1. WNiP8 [P-31c]: DFT-r2SCAN (remark: metallic, and in good metals electrons carry most of the heat) bulk over shear modulus 1.32, longitudinal sound speed 7.46 km/s, transverse sound speed 4.58 km/s, mean sound speed 5.06 km/s, Debye temperature 614 K, minimum lattice thermal conductivity 1.5 W/(m K)
2. Ag2CuSiSe4 [I-4]: DFT-r2SCAN (remark: metallic, and in good metals electrons carry most of the heat) bulk over shear modulus 4.78, longitudinal sound speed 3.75 km/s, transverse sound speed 1.52 km/s, mean sound speed 1.72 km/s, Debye temperature 179 K, minimum lattice thermal conductivity 0.46 W/(m K)
3. Sc2RhIn8 [P4/mmm]: DFT-r2SCAN (remark: metallic, and in good metals electrons carry most of the heat) bulk over shear modulus 2.40, longitudinal sound speed 3.92 km/s, transverse sound speed 2.03 km/s, mean sound speed 2.27 km/s, Debye temperature 241 K, minimum lattice thermal conductivity 0.56 W/(m K)
4. gallium(II) oxide [Immm]: DFT-r2SCAN bulk over shear modulus 2.02, longitudinal sound speed 5.92 km/s, transverse sound speed 3.23 km/s, mean sound speed 3.60 km/s, Debye temperature 452 K, minimum lattice thermal conductivity 1.2 W/(m K)
5. SrNi2P4 [I4/mmm]: DFT-r2SCAN (remark: metallic, and in good metals electrons carry most of the heat) bulk over shear modulus 2.26, longitudinal sound speed 6.20 km/s, transverse sound speed 3.27 km/s, mean sound speed 3.65 km/s, Debye temperature 424 K, minimum lattice thermal conductivity 1.1 W/(m K)
6. Cu8Zn3 [C2/m]: DFT-r2SCAN (remark: metallic, and in good metals electrons carry most of the heat) bulk over shear modulus 2.97, longitudinal sound speed 4.90 km/s, transverse sound speed 2.36 km/s, mean sound speed 2.65 km/s, Debye temperature 345 K, minimum lattice thermal conductivity 1.0 W/(m K)
7. CeMgPa2O8 [I-4m2]: DFT-r2SCAN bulk over shear modulus 3.06, longitudinal sound speed 5.82 km/s, transverse sound speed 2.78 km/s, mean sound speed 3.12 km/s, Debye temperature 400 K, minimum lattice thermal conductivity 1.2 W/(m K)
8. Sn2Se3 [R-3c]: r2SCAN+rVV10 (remark: metallic, and in good metals electrons carry most of the heat) bulk over shear modulus 3.76, longitudinal sound speed 3.62 km/s, transverse sound speed 1.60 km/s, mean sound speed 1.81 km/s, Debye temperature 179 K, minimum lattice thermal conductivity 0.42 W/(m K)